Simulation summary

hexagonal NbSe2Te2W (P-6m2, No. 187), Nb_W (q = 0) center, supercell of 24 atoms by vdW-DF-cx (remark: doubtful: the average over energy may be far from the value at the Fermi level itself, and can even change the other way) => density of states N(E) averaged over approximately EF ± 0.4 eV 0.629 states/eV per atom
C54 TiGe2 (Fddd), neutral Ti vacancy, 36-atom cell by PBEsol => density of states N(E) averaged over approximately EF ± 0.4 eV 0.449 states/eV per atom
Ga2Al2N3As (P3m1), Fe substituting for Ga (4-fold site), 1 in 8 by r²SCAN => density of states N(E) averaged over approximately EF ± 0.4 eV 0.155 states/eV per atom, spin polarization ratio near the Fermi energy -53.58 %, total magnetization of the cell 3.864 μ_B, maximum spin magnetic moment on a single atom 3.427 μ_B
rhombohedral CHfNTi (R3m, No. 160), O_i (q = 0) center, supercell of 28 atoms by PBEsol => density of states N(E) averaged over approximately EF ± 0.4 eV 0.238 states/eV per atom
trigonal CNZr2 (P-3m1, No. 164), P_C center (site 2 of 2), site fraction 1/9 by LDA => density of states N(E) averaged over approximately EF ± 0.4 eV 0.264 states/eV per atom
monoclinic NbS2Se2Sn (P2/m, No. 10) by LDA => density of states N(E) averaged over approximately EF ± 0.4 eV 0.404 states/eV per atom
Ti3NiSi4 (Pm), Ge substituting for Si (10-fold site), 6.25% Ge by PBEsol => density of states N(E) averaged over approximately EF ± 0.4 eV 0.515 states/eV per atom
monoclinic CHfN2Ti2 (C2, No. 5) by r2SCAN+SOC => density of states N(E) averaged over approximately EF ± 0.4 eV 0.345 states/eV per atom
SeSnTe, two-dimensional crystal by PBE+D3(BJ) => density of states N(E) averaged over approximately EF ± 0.4 eV 0.308 states/eV per atom
Pt2Al3 (P-3m1) by PBE => density of states N(E) averaged over approximately EF ± 0.4 eV 0.192 states/eV per atom
Mo2VReS8 (Pmm2), neutral Mo-on-S antisite (next to 2 Mo and 1 Re), 24-atom cell by rev-vdW-DF2 => density of states N(E) averaged over approximately EF ± 0.4 eV 0.300 states/eV per atom
hexagonal MoS4Ta (P-6m2, No. 187), substitutional vanadium impurity at the Mo site, +1% biaxial strain in the (0001) plane, 1/4 doping by PBE+D3(BJ) => density of states N(E) averaged over approximately EF ± 0.4 eV 0.447 states/eV per atom